DFT results

Crystal; Space group; Method; per-atom electron population of the occupied I(5p) states; VBM-referenced center of mass of the occupied I 5p partial DOS [eV]; per-atom electron population of the occupied O(2p) states; VBM-referenced center of mass of the occupied O 2p partial DOS [eV]
IO2; P21/c; r2SCAN+rVV10; 2.7; -4.80; 4.8; -3.58